Computed values

orthorhombic GaAl₂N₃ (No. 36), +1.5% shear strain between [010] and [100]
functional: GGA-PBEsol
average nearest-neighbor distance: 1.898 Å
minimum first-shell distance around Ga: 1.947 Å
maximum distance from Ga to its first-shell neighbors: 1.958 Å

rock-salt ZnO (Fm-3m)
functional: GGA-PBE
formation energy: -1.29 eV/atom
observed: ZnO (zincite, P63mc): formation enthalpy -348.3 kJ/mol (298 K)

Ba2HfZrO6 (P4/mmm), -1.6% biaxial strain in the (110) plane
functional: GGA-PBEsol
remark: doubtful
directional harmonic mean hole mass ⟨1/mh*⟩⁻¹: 1.240 mₑ

trigonal PbSi₅C₆ (No. 156)
functional: PBE0
computed band gap: 1.62 eV

YInN2 (P4/nmm)
functional: PET-MAD-S 1.6+D3(BJ) (machine-learned potential)
V/N: 13.5 Å³ per atom

orthorhombic Ca₂In₂O₅ (No. 46), +1% biaxial strain in the (001) plane
functional: MACE-MPA-0 (machine-learned potential)
energy relative to the unstrained structure: 1.817 meV per atom
mean in-plane stress σ∥ (positive = tensile): 1.946 GPa

GaAlAsSb (P3m1), +1% biaxial strain in the (0001) plane
functional: PBE+D4
energy relative to the unstrained structure: 2.120 meV per atom
mean in-plane stress σ∥ (positive = tensile): 1.369 GPa

monoclinic Ta₂Nb₂V₃N₇ (No. 12), +1.2% biaxial strain in the (001) plane
functional: PET-OMAD-S (machine-learned potential)
V/N: 9.8 Å³ per atom